Within RPBE//rev-vdW-DF2, the surface step CH3C(CH2)CH3* + O* → CH3C(CH2)CH2* + OH* on the (111) face of molybdenum is found to have an activation barrier from the separately adsorbed reactants of 0.63 eV.